CsNaLa2O4 [Pm]
functional: r²SCAN+rVV10
net spin moment: 0.00 Bohr magnetons per atom

tetragonal AuCuLi₂Te₂ [P4̄m2, tetragonal]
functional: DFT-HSE06
calculated smallest direct gap: 1.45 eV

rhombohedral RhV₂Sb₃ [R3̄c, rhombohedral]
functional: DFT-r2SCAN
mean atomic volume: 20.5 Å³/atom

BaAl2S4 [Cccm]
functional: DFT-r2SCAN
ΔH_f: -1.74 eV atom⁻¹

Rb2SeBr6 [Fm-3m], start: r²SCAN
functional: GW (G0W0 from r²SCAN)
calculated band-gap energy: 2.99 eV

monoclinic TiCu₂O₃ [Cm, monoclinic]
functional: DFT-HSE06
calculated band-gap energy: 2.40 eV

orthorhombic WGaCl₈ [Cmcm, orthorhombic]
functional: r²SCAN+U+rVV10
density: 3.39 g/cc
energy above the lowest-energy combination of other phases: -2 meV atom⁻¹

tetragonal sodium lutetium fluoride (NaLuF₄) [I4₁/amd, tetragonal]
functional: DFT-PBEsol
αK_T (PBEsol, 300 K): 5.05 MPa/K